{"formula": "HfSc5N4", "sg": "#12", "xc": "Eliashberg theory (on r2SCAN's linear response, with PBEsol's spin-orbit correction)", "Sommerfeld coefficient γ (r2SCAN, SOC-corrected where applicable) [mJ/(mol K²)]": 8.44, "superconducting transition temperature from anisotropic Eliashberg theory in r2SCAN, including any correction for spin-orbit coupling [K]": 0.0, "electron-phonon coupling constant λ": 0.23, "superconducting critical temperature T_c from the isotropic Eliashberg equations [K]": 0.0, "λ⟨ω²⟩ (r2SCAN, with any SOC correction) [meV²]": 438, "logarithmic average phonon frequency ω_log in r2SCAN, including any spin-orbit correction [meV]": 36.2}
{"formula": "Sc3Se4", "sg": "Cmmm", "xc": "r2SCAN with the coupling to phonons", "Sommerfeld coefficient γ (r2SCAN, SOC-corrected where applicable) [mJ/(mol K²)]": 5.93}